Calculated properties

r2SCAN+rVV10 predicts that the Ruddlesden-Popper phase Ba4Hf3O10 ((001) epilayer with +2% biaxial strain, sp. gr. I4/mmm) (remark: not checked against measurements; functionals give different space groups) has a strain energy relative to the stress-free cell of 206.5 meV per formula unit and a mean in-plane stress (positive if tensile) of 6.1 GPa. r2SCAN+rVV10 gives KTaO3 perovskite ((110) film at 0% biaxial strain, space group Pm-3m) (remark: not checked against measurements) a strain energy relative to the stress-free cell of -0.1 meV per formula unit and a mean in-plane stress (positive if tensile) of 0.0 GPa.